{"compound": "wurtzite AlN", "space_group": "P63mc", "system": "B on Al's site next to a vacancy of N, charge +2, spin 1/2, about Cs symmetry, nucleus: Al with 4 N at 1.88 to 1.91 Å, 3.0 Å from the atom with the most spin, mean of 2 alike", "method": "PBEsol on HSE06 geometries", "remark": "the isotropic part lacks core polarization", "isotropic component of the aluminum-27 hyperfine interaction [MHz]": 13.0, "axial part b of the aluminum-27 hyperfine interaction (A∥ = A_iso + 2b) [MHz]": 0.86}
{"compound": "α-Al2O3", "system": "Ga_Al-C_O complex, charge 0, spin 1, about C1 symmetry, nucleus: Al with 5 O at 1.82 to 2.05 Å and 1 C at 2.13 Å, 2.13 Å from the atom with the most spin", "method": "r2SCAN on HSE06 geometries", "remark": "the isotropic part lacks core polarization", "isotropic component of the aluminum-27 hyperfine interaction [MHz]": 30.3, "axial part b of the aluminum-27 hyperfine interaction (A∥ = A_iso + 2b) [MHz]": 6.07}